Sc$_{2}$GeSe (space group P6$_{3}$/mmc) by HSE06 -> calculated band gap 0.00 eV
Cd4STe3 (space group P3m1) by HSE06 -> calculated band gap 1.11 eV
TaTiNb4Si4 (space group P4/m), +1% biaxial strain in the (001) plane, other dimensions held by rVV10 -> calculated band gap 0.00 eV
Cd$_{3}$Zr (space group P4/mmm) by HSE06 -> calculated band gap 0.00 eV
RbKSrCaSb$_{2}$ (space group Pmm2) by SG4 -> calculated band gap 1.28 eV
La$_{2}$Au$_{3}$Sb (space group Pmm2) by EV93 -> calculated band gap 0.00 eV
Rh$_{2}$Cu$_{3}$ (space group C2/m) by LDA -> calculated band gap 0.00 eV
Ga$_{3}$AlP$_{2}$As$_{2}$ (space group Fmm2), [010]–[001] shear strain: +3.6% by TM (remark: doubtful: the cell isn't fully relaxed) -> calculated band gap 1.03 eV